DFT results

According to DD-PBE0 on HSE06 geometries, Ni_{Mg} in rock-salt MgO (charge +1, spin 1/2, about D4h symmetry, nucleus: Ni with 6 O at 1.94 to 2.13 Å, part of the defect and with the most spin) (remark: transition-metal guests' couplings missed their lab check; much of the isotropic part may be the PAW potential's error; the orbital term is left out, and may be large) has an A_iso(⁶¹Ni) of 47.4 MHz. At the HSE06 level, Se on Si's site next to interstitial Ni in diamond cubic Si (Fd-3m) (charge +1, spin 1/2, about Cs symmetry, nucleus: Ni with 5 Si at 2.31 to 2.41 Å and 1 Se at 2.43 Å, part of the defect, 4.6 Å from the atom with the most spin) (remark: transition-metal guests' couplings missed their lab check; probably depends on the cell's size) shows an A_iso(⁶¹Ni) of -158 MHz and an axial nickel-61 hyperfine coupling constant b (convention A∥ = a + 2b) of 3.52 MHz. At the PBEsol on HSE06 geometries level, Ni on La's site in hexagonal La2O3 (P-3m1) (charge -1, spin 1, about C3v symmetry, nucleus: Ni with 4 O at 2.00 to 2.03 Å, part of the defect and with the most spin) (remark: transition-metal guests' couplings missed their lab check; much of the isotropic part may be the PAW potential's error; the orbital term is left out, and may be large) shows an A_iso(⁶¹Ni) of 31.2 MHz. At the r²SCAN on HSE06 geometries level, Ni on Hf's site in HfSiO4 (I41/amd) (charge 0, spin 1, about C1 symmetry, nucleus: Ni with 6 O at 2.02 to 2.21 Å, part of the defect and with the most spin) (remark: transition-metal guests' couplings missed their lab check; much of the isotropic part may be the PAW potential's error; the orbital term is left out, and may be large) shows an A_iso(⁶¹Ni) of 64.4 MHz. At the PBEsol on HSE06 geometries level, Ni_{Ti} in anatase TiO₂ (charge -1, spin 1/2, about D2d symmetry, nucleus: Ni with 6 O at 1.85 to 1.99 Å, part of the defect and with the most spin) (remark: transition-metal guests' couplings missed their lab check; much of the isotropic part may be the PAW potential's error; the orbital term is left out, and may be large) shows an A_iso(⁶¹Ni) of 56.5 MHz.